Mo(110), with half a layer of O in threefold hollows (2×1), reaction [C2H6N]* + Ru(EtCp)2 → EtCp* + [C2H6N]Ru(EtCp) (Ru(EtCp)2 = bis(ethylcyclopentadienyl)ruthenium) at a full inhibitor layer of (dimethylamino)trimethylsilane (bound by SiMe3(NMe2) → SiC3H9* + C2H6N*; 1.1 per nm²), 1.82 nm² cell by r²SCAN+rVV10 (remark: not checked against measurements; a structure isn't fully relaxed) → net reaction energy with reactants and products at infinite separation 3.15 eV
hydroxylated hexagonal La2O3(0001), with 10.0 OH per nm², reaction O-H* + Hf(NMe2)4 → O-Hf(NMe2)3* + HNMe2 (Hf(NMe2)4 = tetrakis(dimethylamido)hafnium) at a full inhibitor layer of aniline (bound by aniline + OH* → C6H6N* + H2O; 3.3 per nm²), less one molecule per cell,, 1.20 nm² cell by HSE06-D3(BJ)//r²SCAN+rVV10 (remark: not checked against measurements; the slab has a lower form; the surface has many forms, and lower ones may exist) → saddle-point energy relative to the isolated reactants 0.06 eV, activation barrier from the adsorbed state 1.09 eV, shift of the transition-state energy by the inhibitor, inhibited less uninhibited surface, each at its best site 1.98 eV, energy of the adsorbed products relative to the separated reactants -0.91 eV, net reaction energy with reactants and products at infinite separation -1.16 eV
clean Ru(0001), reaction Hf(MeCp)2Me2 → Hf(MeCp)2Me* + Me* (Hf(MeCp)2Me2 = dimethylbis(methylcyclopentadienyl)hafnium), supercell area of 1.57 nm² by r²SCAN+rVV10 → transition-state Bader charge of the reacting Hf atom 1.89 e, transition-state Bader charge of the reacting C atom -0.36 e
clean Cu(111), reaction HfCl4 → HfCl3* + Cl* at a full inhibitor layer of phenylphosphonic acid (bound by PhPO3H2 → PC6H6O3* + ½ H2; 4.7 per nm²), supercell area of 1.48 nm² by rev-vdW-DF2//r²SCAN+rVV10 (remark: not checked against measurements; the inhibitors move aside, over an unknown barrier; the top may be a constrained point on the way into the layer) → saddle-point energy relative to the isolated reactants 3.22 eV, shift of the transition-state energy by the inhibitor, inhibited less uninhibited surface, each at its best site 3.85 eV
amorphous HfO$_2$ with 6.7 OH/nm², reaction OH* + toluidine → C7H8N* + H2O (toluidine = p-toluidine), lateral cell area 1.19 nm², under 10 Pa of gas by transition-state theory on optB88-vdW//r²SCAN+rVV10 (remark: r2SCAN+rVV10 missed its lab check on sticking probabilities; one patch of a glass that a learned potential made) → log10 of the net turnover frequency in s⁻¹ at 150 °C, neglecting competing reactions -5.6, log10 of the net turnover frequency in s⁻¹ at 250 °C, neglecting competing reactions -1.9, log10 of the net turnover frequency in s⁻¹ at 350 °C, neglecting competing reactions -1.1, log10 of the net turnover frequency in s⁻¹ at 450 °C, neglecting competing reactions -0.6
wurtzite-type CoO(0001) surface with a bridging OH coverage of 5.7 nm⁻² (model of the native oxide of Co), reaction Ru(tmm)(CO)3 → C7H5O3Ru* + H* (by C-H scission, and then H2O leaves to the gas; Ru(tmm)(CO)3 = tricarbonyl(trimethylenemethane)ruthenium) at a full inhibitor layer of ethanol (bound by EtOH + OH* → C2H5O* + H2O; 5.7 per nm²), less one molecule per cell,, supercell area of 1.40 nm² by r²SCAN+rVV10 (remark: not checked against measurements; from a constrained structure, not a true saddle; the inhibitors move aside, over an unknown barrier) → saddle-point energy relative to the isolated reactants 1.68 eV, activation barrier from the adsorbed state 2.10 eV, shift of the transition-state energy by the inhibitor, inhibited less uninhibited surface, each at its best site 1.45 eV
Cu2O(100) with 5.6 bridging OH per nm² (a model of copper's native oxide), carrying the product of O-H* + MoO2(acac)2 → O-MoO2(acac)* + Hacac, reaction MoO2(acac)* + H2 → MoHO2* + Hacac, lateral cell area 1.43 nm², under 10 Pa of gas by transition-state theory on optB88-vdW//r²SCAN+rVV10 (remark: not checked against measurements; the precursor's own reaction is doubtful) → log10 of the net turnover frequency in s⁻¹ at 150 °C, neglecting competing reactions -11.3, log10 of the net turnover frequency in s⁻¹ at 250 °C, neglecting competing reactions -8.4, log10 of the net turnover frequency in s⁻¹ at 350 °C, neglecting competing reactions -6.6, log10 of the net turnover frequency in s⁻¹ at 450 °C, neglecting competing reactions -5.3
bare TiN(100) surface, reaction C6H13S* + H2 → HexSH + H* at a full inhibitor layer of hexanethiol (bound by HexSH → C6H13S* + ½ H2; 5.6 per nm²), supercell area of 1.78 nm² by RPBE//r²SCAN+rVV10 (remark: r2SCAN+rVV10 missed its lab check on layers' densities and losses) → energy of the adsorbed products relative to the separated reactants 1.23 eV, net reaction energy with reactants and products at infinite separation -0.67 eV, reaction energy for desorption of the gaseous product -1.90 eV
disordered RuO2 layer on Ru(0001), with 3.8 OH per nm² (a model of ruthenium's native oxide), reaction C4H12NOSi* + H* → C4H13NOSi at a full inhibitor layer of bis(dimethylamino)dimethylsilane (bound by SiMe2(NMe2)2 + H* → SiC4H12N* + C2H7N; 1.9 per nm²), 1.57 nm² cell by transition-state theory on rev-vdW-DF2//r²SCAN+rVV10 (remark: r2SCAN+rVV10 missed its lab check on layers' densities and losses; its electronic state is in doubt; one patch of a glass that a learned potential made) → Arrhenius activation energy of the forward reaction at 250 °C 0.31 eV, log10 of the forward rate constant in s⁻¹ at 250 °C 8.5, common logarithm of the rate coefficient for the reverse process (per second) at 250 °C 12.9, Arrhenius activation energy for product desorption into the gas phase at 250 °C 1.35 eV, log10 of the desorption rate constant of the gaseous product in s⁻¹ at 250 °C 8.4
amorphous MoO$_3$ with 4.1 OH/nm² (model of the native oxide on Mo), reaction O-[C4H12NSi]* + HfCl4 → O-HfCl3* + [C4H12NSi]Cl at a full inhibitor layer of bis(dimethylamino)dimethylsilane (bound by SiMe2(NMe2)2 + H* → SiC4H12N* + C2H7N; 2.0 per nm²), less one molecule per cell,, supercell area of 1.46 nm² by r²SCAN+rVV10 (remark: not checked against measurements; a surface atom is drawn up, over an unknown barrier; one patch of a glass that a learned potential made; the reference layer relaxed to a lower form) → energy of the adsorbed products relative to the separated reactants -0.82 eV, net reaction energy with reactants and products at infinite separation -0.26 eV
bare C54-TiSi2(001), reaction C4H9S* → C4H9* + S* at a full inhibitor layer of butanethiol (bound by BuSH → C4H9S* + H*; 5.1 per nm²), 1.57 nm² cell by transition-state theory on optB88-vdW//r²SCAN+rVV10 (remark: r2SCAN+rVV10 missed its lab check on layers' densities and losses; the slab has a lower form; with estimated vibrations) → Arrhenius activation energy of the forward reaction at 250 °C 0.93 eV, log10 of the forward rate constant in s⁻¹ at 250 °C 4.7, log10(r$_{fwd}$ / s⁻¹) per site at 250 °C, reverse reaction neglected 4.7
Ge(100)-(2×1):H with one H per dimer atom, reaction aniline → NHPh* + H* (by N-H scission), supercell area of 1.28 nm² by r²SCAN+rVV10 (remark: not checked against measurements) → reaction energy before product desorption, relative to the separated reactants, with the surface annealed 0.02 eV
amorphous SiO$_2$ with a methylated surface, used as a model of SiOCH, having 2.8 Si-CH$_3$ and 1.4 OH per square nanometer, reaction O-H* + Ir(MeCp)(chd) → O-Ir(MeCp)(chd·H)* (Ir(MeCp)(chd) = (1,3-cyclohexadiene)(methylcyclopentadienyl)iridium), lateral cell area 1.45 nm², under 10 Pa of gas by transition-state theory on HSE06-D3(BJ)//r²SCAN+rVV10 (remark: r2SCAN+rVV10 missed its lab check on sticking probabilities; one patch of a glass that a learned potential made; the product can fall back, so it assumes a further step that takes 1 s; the slab may have a lower form) → log10 of the net turnover frequency in s⁻¹ at 150 °C, neglecting competing reactions -10.8, log10 of the net turnover frequency in s⁻¹ at 250 °C, neglecting competing reactions -11.4, log10 of the net turnover frequency in s⁻¹ at 350 °C, neglecting competing reactions -12.1, log10 of the net turnover frequency in s⁻¹ at 450 °C, neglecting competing reactions -12.6
Si(100)-(2×1):Cl with one Cl per dimer atom, bis(ethylbenzene)molybdenum adsorbed, supercell area of 1.18 nm² by rev-vdW-DF2//r²SCAN+rVV10 (remark: not checked against measurements; a structure isn't fully relaxed; an electron probably moves on adsorption) → adsorption energy for molecular (undissociated) adsorption, negative if favourable -1.07 eV
clean W(110), reaction MoO2Cl2 → MoOCl2* + O* at a full inhibitor layer of ethanol (bound by EtOH → C2H5O* + ½ H2; 6.7 per nm²), less one molecule per cell,, lateral cell area 1.48 nm², under 10 Pa of gas by transition-state theory on optB88-vdW//r²SCAN+rVV10 (remark: not checked against measurements; from a constrained structure, not a true saddle; the reference layer relaxed to a lower form; the top may be a constrained point on the way into the layer; the top of the way in, as none of the reaction's own was located; with estimated vibrations) → log10 of the reactive sticking probability at 400 °C 0.0
adsorbate-free amorphous Al$_2$O$_3$, reaction Ru(tmm)(CO)3 → RuC7H6O3* (in which its C bonds to the surface's O; Ru(tmm)(CO)3 = tricarbonyl(trimethylenemethane)ruthenium), supercell area of 1.11 nm² by r²SCAN+rVV10 (remark: this method missed its lab check on barriers; one patch of a glass that a learned potential made; the adsorbed molecule has a nearly broken bond) → activation barrier from the adsorbed state 0.71 eV
hydroxylated m-ZrO$_2$($\bar{1}$11) with 4.5 bridging OH/nm², reaction O-H* + HfCp2Cl2 → O-Hf(C5H5)Cl2* + CpH (HfCp2Cl2 = dichlorobis(cyclopentadienyl)hafnium), lateral cell area 1.33 nm², under 10 Pa of gas by transition-state theory on rev-vdW-DF2//r²SCAN+rVV10 (remark: this method missed its lab check on sticking probabilities; a higher saddle may lie on the way; a lower path may exist; other bonds change too) → common logarithm of the rate coefficient for the reverse process (per second) at 250 °C 9.6, log10 of the reactive sticking probability at 250 °C -2.2
a-Si$_3$N$_4$ slab terminated by NH$_2$ (4.3 nm⁻²) and NH (4.3 nm⁻²), reaction N-H* + HfCp(NMe2)3 → N-Hf(C5H5)(NMe2)2* + HNMe2 (HfCp(NMe2)3 = (cyclopentadienyl)tris(dimethylamido)hafnium) at a full inhibitor layer of octylphosphonic acid (bound by OctPO3H2 + NH2* → PC8H18O3* + NH3; 4.3 per nm²), less one molecule per cell,, lateral cell area 1.16 nm², under 10 Pa of gas by transition-state theory on r²SCAN+rVV10 (remark: not checked against measurements; from a constrained structure, not a true saddle; its edge-sharing tetrahedra may be unusually reactive; one patch of a glass that a learned potential made; the final products' energy is unknown; the reference layer relaxed to a lower form; the slab has a lower form; with estimated vibrations) → log10 of the net turnover frequency in s⁻¹ at 150 °C, neglecting competing reactions -71.9, log10 of the net turnover frequency in s⁻¹ at 250 °C, neglecting competing reactions -59.0, log10 of the net turnover frequency in s⁻¹ at 350 °C, neglecting competing reactions -50.2
OH-terminated 4H-SiC(0001) (one OH per surface Si atom), reaction O-H* + Ru(PhEt)(Et-chd) → O-Ru(Et-chd)(PhEt·H)* (Ru(PhEt)(Et-chd) = (1-ethyl-1,4-cyclohexadiene)(ethylbenzene)ruthenium), lateral cell area 0.98 nm², under 10 Pa of gas by transition-state theory on rev-vdW-DF2//r²SCAN+rVV10 (remark: this method missed its lab check on sticking probabilities; a lower path may exist; crowded by its periodic images; on the hexagonally stacked one of this polytype's two terraces; the product can fall back, so it assumes a further step that takes 1 s; with estimated vibrations) → log10 of the net turnover frequency in s⁻¹ at 150 °C, neglecting competing reactions -27.0, log10 of the net turnover frequency in s⁻¹ at 250 °C, neglecting competing reactions -24.8, log10 of the net turnover frequency in s⁻¹ at 350 °C, neglecting competing reactions -23.2, log10 of the net turnover frequency in s⁻¹ at 450 °C, neglecting competing reactions -22.1
amorphous WO3 with 4.1 OH per nm² (a model of tungsten's native oxide), reaction O-[C6H11]* + HfCl4 → O-HfCl3* + [C6H11]Cl at a full inhibitor layer of 3-hexyne (bound by hexyne + H* → C6H11*; 2.7 per nm²), less one molecule per cell,, 1.46 nm² cell, gas at 10 Pa by transition-state theory on r²SCAN+rVV10 (remark: not checked against measurements; from a constrained structure, not a true saddle; its electronic state is in doubt; one patch of a glass that a learned potential made; other bonds change too; with estimated vibrations) → log10 of the net turnover frequency in s⁻¹ at 150 °C, neglecting competing reactions -19.2, log10 of the net turnover frequency in s⁻¹ at 250 °C, neglecting competing reactions -15.4, log10 of the net turnover frequency in s⁻¹ at 350 °C, neglecting competing reactions -12.8
amorphous Ta$_2$O$_5$ with 4.7 OH/nm², reaction [C2H3O2]H* + Ru(EtCp)2 → [C2H3O2]Ru(EtCp)* + EtCpH (Ru(EtCp)2 = bis(ethylcyclopentadienyl)ruthenium) at a full inhibitor layer of acetic acid (bound by AcOH + OH* → C2H3O2* + H2O; 3.9 per nm²), lateral cell area 1.27 nm², under 10 Pa of gas by transition-state theory on r²SCAN+rVV10 (remark: not checked against measurements; one patch of a glass that a learned potential made; the reference layer relaxed to a lower form; the slab has a lower form; with estimated vibrations) → log10 of the desorption rate constant of the gaseous product in s⁻¹ at 250 °C 10.4
bare Si-Co-Si-terminated CoSi$_2$(111) surface, reaction MoCl5 → MoCl4* + Cl* at a full inhibitor layer of aniline (bound by aniline → C6H6N* + H*; 3.6 per nm²), lateral cell area 1.10 nm², under 10 Pa of gas by transition-state theory on optB88-vdW//r²SCAN+rVV10 (remark: not checked against measurements; an unconfirmed saddle; with estimated vibrations) → common logarithm of the rate coefficient for the reverse process (per second) at 400 °C 4.5